First-principles data

When a defect pair of Zr at the Hf position and Ta at the Hf position (Zr_Hf–Ta_Hf) in monoclinic hafnium dioxide (charge 0, spin 1/2, about C1 symmetry, nucleus: Hf with 7 O at 2.04 to 2.25 Å, 3.42 Å from the atom with the most spin) is calculated with DD-PBE0 on HSE06 geometries (remark: hardly checked against measurements for such a metal; the isotropic part lacks core polarization), the isotropic component of the ¹⁷⁷Hf hyperfine tensor is 24.2 MHz and the ¹⁷⁷Hf anisotropic hyperfine parameter b (A∥ = a + 2b) is -0.49 MHz.